Q: What does r2SCAN+U give for AgMnO2 in No. 63?
A: The electrons per atom (filled shells, Ag 4d) is 9.7, the band centre from the valence band top (filled shells, Ag 4d) is -3.57 eV, the electrons per atom (filled shells, Mn 3d) is 4.9, the band centre from the valence band top (filled shells, Mn 3d) is -3.83 eV, the electrons per atom (filled shells, O 2p) is 5.1 and the band centre from the valence band top (filled shells, O 2p) is -3.97 eV.

Task: estimate the r2SCAN+rVV10 result for Y6AgTe3Se2 in No. 12.
Answer: electrons per atom (filled shells, Te 5p) 4.5, band centre from the Fermi level (filled shells, Te 5p) -4.30 eV, electrons per atom (filled shells, Se 4p) 4.6 and band centre from the Fermi level (filled shells, Se 4p) -5.00 eV

Task: estimate the DFT-r2SCAN result for Sr2Pd2ZnGa in No. 72.
Answer: electrons per atom (filled shells, Pd 4d) 9.5, band centre from the Fermi level (filled shells, Pd 4d) -3.10 eV, electrons per atom (filled shells, Zn 3d) 10, band centre from the Fermi level (filled shells, Zn 3d) -7.36 eV, electrons per atom (filled shells, Ga 4s) 1.5 and band centre from the Fermi level (filled shells, Ga 4s) -6.14 eV

Q: What does r2SCAN+rVV10 give for C6H13Cl2NO5 in P21?
A: The electrons per atom (filled shells, C 2p) is 2.6, the band centre from the valence band top (filled shells, C 2p) is -5.09 eV, the electrons per atom (filled shells, H 1s) is 0.6, the band centre from the valence band top (filled shells, H 1s) is -5.73 eV, the electrons per atom (filled shells, O 2p) is 4.8 and the band centre from the valence band top (filled shells, O 2p) is -3.00 eV.